Calculated properties

Within PBEsol, rhombohedral TiV2CrN4 [R3m] is found to have a near-Fermi-level density of states (DOS, window half-width ≈ 0.2 eV) of 0.650 states/eV per atom, a near-E_F spin polarization of 0.47 % and a largest single-site spin moment (m_max) of 1.883 μ_B.
Within rev-vdW-DF2, trigonal TePCl [P3m1] is found to have a c13 of 19.45 GPa, a c33 of 40.94 GPa, a c44 of 17.77 GPa and a Poisson's ratio ν_H in the Hill approximation of 0.242.
Within r2SCAN, WGa12 [Im-3] (remark: doubtful) is found to have an average volume per atom of 17.7 A^3/atom.
Within MACE-MPA-0 (machine-learned potential), orthorhombic Ta5V3N8 [Amm2] is found to have a K_0 of 297 GPa.